Simulation summary

Task: estimate the PBEsol result for rock-salt GeS (space group Fm-3m) (at 2 GPa).
Answer: lattice parameter a 5.284 Å, density 4.713 g/cm3, mean distance to the closest neighbouring atom 2.642 Å and minimum distance from Ge to any other atom 2.642 Å
Experiment gives GeS (amorphous) at ambient pressure a density of 3.31 g/cm³ (freshly precipitated powder).